DFT results

With PBEsol, we obtain for Cs2K2ZnP2 (R-3m) (+1.5% biaxial strain in the (11-20) plane) (remark: doubtful) a relative permittivity ε_r (electronic contribution, averaged over directions) of 5.046 and a direction-averaged n(0) of 2.246.
Calculations on CaPbF6 (calcium hexafluoroplumbate) (R-3) with PBEsol (remark: doubtful: it relaxed to a cell whose proportions differ from the given one's by over 8%; without LO-TO splitting) yield an ω_max(Γ) of 546 cm⁻¹.